DFT results

With r2SCAN+rVV10, we obtain for MoO₂Cl₂ on clean anatase TiO₂(101) (coverage 0.86 per nm², intact) (remark: partly dissociated, with a bond stretched by over 18%) a Q_Bader(adsorbate), net of -0.12 e and an adsorption-induced change in vacuum level, ΔE_vac of 0.55 eV. With ωB97M-V//r2SCAN+rVV10, we obtain for HCl adsorbed on GaN(0001), with H on three in four of the top Ga atoms (coverage 0.95 per nm², intact) (remark: not checked against measurements; the slab has an unscreened polarization field; at best metastable, as a reacted form is lower in r2SCAN+rVV10) an E_ads (negative for stable adsorption) of -0.12 eV. With r2SCAN+rVV10 + transition-state theory with a kT/h prefactor, we obtain for a regular Si-Si bond near the interface of nitrided SiO2 on Si(001) (1.2 Å into the Si from interface 1, total charge 0, reaction: Si-Si + H2S → Si-SH + H-Si) (remark: one path at one site in one model; not checked against measurements) a log10 kf (kf in s⁻¹, ZPE-corrected) at 125 °C of -8.6, a log10 kf (kf in s⁻¹, ZPE-corrected) at 400 °C of 0.4, a log10 of the ZPE-corrected reverse rate constant in s⁻¹ at 125 °C of 1.8 and a log10 of the ZPE-corrected reverse rate constant in s⁻¹ at 400 °C of 6.6. With RPBE//r2SCAN+rVV10, we obtain for the reaction GeH4(g) → GeH3* + H* (dissociative adsorption; GeH3 goes to the Ge atom and H to the Si atom) at the two atoms of one dimer (bare Si and bare Ge) on clean Si₀.₇₅Ge₀.₂₅(001)-(2×1), coherently strained to the Si lattice constant (−1.0%) (2.36 nm² cell) (remark: r2SCAN+rVV10 missed its lab check on barriers; one random arrangement of the alloy; other bonds change too) a forward reaction barrier from the adsorbed state of 0.32 eV, a relative energy of the transition state (zero = separated reactants) of 0.40 eV and an overall activation energy, largest rise from any state to a later one of 0.40 eV.